RPBE on rescaled r2SCAN geometries predicts that an extra F atom in amorphous Hf41Si11N48 (in one cell, at the highest saddle of the easiest endless path, with nearby atoms Hf 2.12, Hf 2.12, Hf 2.20, N 2.40 Å away, without zero-point energy) (remark: not checked against measurements; a most stable site has a host atom moved to another place, and a lower one may have been missed; for H in metallic glasses such barriers are mostly above the measured ones; a learned potential made the glass) has an E_a for diffusion of 2.24 eV.
r²SCAN predicts that an In atom (with a share of the trapped electrons; neighbours O at 2.19, 2.25, 2.27 and 2.27 Å; nearest metal In at 2.98 Å; 2.76 Å from the defect) at interstitial H (charge -1; as a hydroxyl; nearest metals Ga at 2.5 Å, Ga at 2.6 Å, Ga at 2.6 Å, In at 2.8 Å and In at 2.8 Å) in non-crystalline In–Ga–Zn oxide with [In]:[Ga]:[Zn] = 3:2:1 (remark: not checked against measurements; a learned potential made the glass; it may ionize in a larger cell; metals trap two of the electrons, and in HSE06 such forms are almost never as stable as charge +1; includes a lasting rearrangement of the glass; without the cell's charged background, about 0.2 eV higher per unit of positive charge; with the core hole its sign may differ) has an In 1s XPS binding energy shift (initial-state approximation) referenced to the mean of all In sites in the defect-free film of 0.57 eV and a ΔE_B(In 1s, initial state) with respect to the same site in the defect-free cell of 0.25 eV.